DFT results

crystal	symmetry	theory	result
Mg4Au5Sb	P4/mmm	r²SCAN	average Bader volume of Mg 5.7 Å³; average Bader volume of Au 27.8 Å³; average Bader volume of Sb 23.1 Å³
C2H9MnNO7P2	Cc	r2SCAN+U+rVV10	average Bader volume of N 9.8 Å³; average Bader volume of H 3.4 Å³; average Bader volume of Mn 10.2 Å³; average Bader volume of C 9.6 Å³; average Bader volume of P 3.4 Å³; average Bader volume of O 16.0 Å³
Ba3SeS2	C2/c	r2SCAN+rVV10	average Bader volume of Ba 28.0 Å³; average Bader volume of Se 42.1 Å³; average Bader volume of S 38.2 Å³
PbCd4Te5	Imm2	r2SCAN+rVV10	average Bader volume of Pb 35.3 Å³; average Bader volume of Cd 24.8 Å³; average Bader volume of Te 46.6 Å³
CsAg2Br2F	P2_1/m	r2SCAN+rVV10	average Bader volume of Cs 33.8 Å³; average Bader volume of Ag 19.9 Å³; average Bader volume of Br 31.6 Å³; average Bader volume of F 13.6 Å³
HgCrBr3	R-3	r2SCAN+U+rVV10	average Bader volume of Hg 41.3 Å³; average Bader volume of Cr 10.0 Å³; average Bader volume of Br 31.7 Å³
Y2GeSe4	Fd-3m	r2SCAN+rVV10	average Bader volume of Y 15.2 Å³; average Bader volume of Ge 23.2 Å³; average Bader volume of Se 36.9 Å³
Sc13Sn2	P-1	r²SCAN	average Bader volume of Sc 21.1 Å³; average Bader volume of Sn 41.2 Å³
TcC3O3Cl	I-43m	r2SCAN+rVV10	average Bader volume of Tc 13.8 Å³; average Bader volume of C 10.1 Å³; average Bader volume of O 19.1 Å³; average Bader volume of Cl 25.4 Å³
Cs2PdBrCl5	I4mm	r2SCAN+rVV10	average Bader volume of Cs 34.8 Å³; average Bader volume of Pd 12.8 Å³; average Bader volume of Br 33.3 Å³; average Bader volume of Cl 29.6 Å³
La3AsO3	R-3	r²SCAN	average Bader volume of La 22.2 Å³; average Bader volume of As 39.2 Å³; average Bader volume of O 16.4 Å³
LiZn13	Fm-3c	r²SCAN	average Bader volume of Li 5.0 Å³; average Bader volume of Zn 16.3 Å³
BaSrGe	Pnma	r²SCAN	average Bader volume of Ba 33.5 Å³; average Bader volume of Sr 23.1 Å³; average Bader volume of Ge 52.9 Å³
Mo2Ni3Ge	P6_3/mmc	r²SCAN	average Bader volume of Mo 14.4 Å³; average Bader volume of Ni 11.0 Å³; average Bader volume of Ge 12.8 Å³
ZrTi4Co	C2/m	r²SCAN	average Bader volume of Zr 17.5 Å³; average Bader volume of Ti 15.4 Å³; average Bader volume of Co 22.7 Å³
KCeCu2Cl8	P-1	r2SCAN+U	average Bader volume of K 22.7 Å³; average Bader volume of Ce 17.9 Å³; average Bader volume of Cu 13.9 Å³; average Bader volume of Cl 32.9 Å³
Rb3Na2LiI6	C2/m	r2SCAN+rVV10	average Bader volume of Rb 29.8 Å³; average Bader volume of Na 10.5 Å³; average Bader volume of Li 4.8 Å³; average Bader volume of I 58.5 Å³
KIn5I6	C2/m	r2SCAN+rVV10	average Bader volume of K 22.4 Å³; average Bader volume of In 32.4 Å³; average Bader volume of I 51.8 Å³
Y2PdPt9	P4/mmm	r²SCAN	average Bader volume of Y 12.0 Å³; average Bader volume of Pd 14.0 Å³; average Bader volume of Pt 17.8 Å³
Al2SnSe4	Cccm	r2SCAN+rVV10	average Bader volume of Al 6.0 Å³; average Bader volume of Sn 24.7 Å³; average Bader volume of Se 34.8 Å³
HfRhIrIn	F-43m	r²SCAN	average Bader volume of Hf 12.4 Å³; average Bader volume of Rh 18.3 Å³; average Bader volume of Ir 21.9 Å³; average Bader volume of In 14.8 Å³
Ca2IrIn3	P6_3/mmc	r²SCAN	average Bader volume of Ca 14.9 Å³; average Bader volume of Ir 30.4 Å³; average Bader volume of In 26.0 Å³
La2Ir4GaP3	P-4m2	r²SCAN	average Bader volume of La 19.1 Å³; average Bader volume of Ir 19.6 Å³; average Bader volume of Ga 12.0 Å³; average Bader volume of P 14.9 Å³
Sc5Re2C7	Cmmm	r²SCAN	average Bader volume of Sc 9.8 Å³; average Bader volume of Re 17.4 Å³; average Bader volume of C 12.4 Å³
ZrPd2P2	P-3m1	r²SCAN	average Bader volume of Zr 13.6 Å³; average Bader volume of Pd 17.0 Å³; average Bader volume of P 17.6 Å³
Pt6AlSn	P4/mmm	r²SCAN	average Bader volume of Pt 17.6 Å³; average Bader volume of Al 5.2 Å³; average Bader volume of Sn 13.5 Å³
RbCaInF6	Imma	r²SCAN	average Bader volume of Rb 31.8 Å³; average Bader volume of Ca 11.6 Å³; average Bader volume of In 11.1 Å³; average Bader volume of F 18.1 Å³
Na3CeSb3Se8	R-3m	r2SCAN+rVV10	average Bader volume of Na 9.7 Å³; average Bader volume of Ce 19.4 Å³; average Bader volume of Sb 21.9 Å³; average Bader volume of Se 36.4 Å³
Ca3LaIr	C2/m	r²SCAN	average Bader volume of Ca 23.7 Å³; average Bader volume of La 49.0 Å³; average Bader volume of Ir 53.8 Å³
Li2Te2O5	Pccn	r²SCAN	average Bader volume of Li 3.1 Å³; average Bader volume of Te 19.7 Å³; average Bader volume of O 16.8 Å³
SrMg2Si2	I4/mmm	r²SCAN	average Bader volume of Sr 20.2 Å³; average Bader volume of Mg 7.1 Å³; average Bader volume of Si 39.1 Å³
Nb2Pd8Pt	C2/m	r²SCAN	average Bader volume of Nb 12.5 Å³; average Bader volume of Pd 15.7 Å³; average Bader volume of Pt 17.6 Å³